Computed values

Compound & Symmetry & Case & Theory & Result \\
\hline
BeZn3S4 & P-43m & - & DD-RSH-CAM & theoretical energy gap 4.67 eV \\
tetragonal MoTi$_4$ & I4/m & (1 0 1) face, 8.7 Å slab & r2SCAN & average DOS within approximately ±0.2 eV of the Fermi level 1.250 states/eV per atom \\
rhombohedral SrLi$_2$Na$_2$P$_2$ & R-3m & Ni atom occupying a Li lattice site, 1/14 substitution & BLYP & theoretical max. energy gap near E$_F$ 0.602 eV; theoretical gap between the highest occupied and lowest unoccupied levels 0.000 eV \\
rhombohedral BiTlLiCs & R3m & (11-20) face, 7.3 Å slab & r2SCAN & ionization potential 3.17 eV \\
tetragonal Al$_2$ZnW & I4/mmm & Ga atom occupying an Al lattice site, 1/18 substitution & MACE-MPA-0 (machine-learned potential) & ΔE$_{sub}$ 0.38 eV \\
Ba8Bi5Se & I-4 & - & HSE06 & average DOS within approximately ±0.4 eV of the Fermi level 0.586 states/eV per atom \\
orthorhombic CoIr & Pnma & (0 0 1) face, 10.3 Å slab & r2SCAN & surface energy 2.60 J m-2 \\
rhombohedral AlLaB$_2$O$_6$ & R-3 & - & SevenNet-0+D3(BJ) (machine-learned potential) & polycrystalline shear modulus in the Voigt-Reuss-Hill approximation 61.05 GPa; polycrystalline Young's modulus (Hill) 160.7 GPa; elastic stiffness constant C$_{11}$ 314.4 GPa; elastic stiffness constant C$_{12}$ 114.4 GPa; elastic stiffness constant C$_{13}$ 93.61 GPa; elastic stiffness constant C$_{33}$ 160.6 GPa \\
MgPbSnSe3 & P3m1 & (11-20) surface, 6.2 Å film & TASK & EA 3.29 eV \\
InAlPSb & P3m1 & neutral Sb-on-P antisite, 36-atom cell, from the pure elements & r2SCAN & formation energy 0.20 eV \\
rhombohedral TlTbSe$_2$ & R-3m & (11-20) face, 6.2 Å slab & HSE06 & magnetic moment 1.50 μB per atom \\
Cu3PtZn & C2/c & - & PBEsol & average DOS within approximately ±0.4 eV of the Fermi level 0.330 states/eV per atom \\